| formula | space group | measured | theory | result |
|---|---|---|---|---|
| ScTiGe | P4/nmm | - | DFT-PBE | formation enthalpy -0.7 eV/atom |
| La2MgCrO6 | P-1 | - | DFT-r2SCAN | volumetric mass density 6.36 g cm⁻³; formation energy ΔE<sub>cp</sub> relative to the most competing phases -8 meV per atom; cohesive energy E<sub>c</sub> 6.20 eV/atom |
| LiMn2O4 | Imma | LiMn2O4 (spinel, Fd-3m): density = 4.1 g/cm³ | r2SCAN+U | volumetric mass density 4.26 g cm⁻³; formation energy ΔE<sub>cp</sub> relative to the most competing phases 3 meV per atom |
| quadruple perovskite Cr<sub>4</sub>LaMn<sub>3</sub>O<sub>12</sub> | - | - | r2SCAN+U | computed direct band gap 1.87 eV |
| BBiO<sub>3</sub> | #4 | - | r2SCAN+rVV10 | bulk modulus K 29 GPa |
| P<sub>3</sub>RuSi | #2 | - | DFT-HSE06 | computed direct band gap 1.93 eV |
| Ta2NiH | I4/mcm | - | DFT-r2SCAN | formation enthalpy -0.3 eV/atom |
| Cd<sub>2</sub>LuNbO<sub>6</sub> | #146 | - | DFT-HSE06 | volume per atom 13 Å3/atom |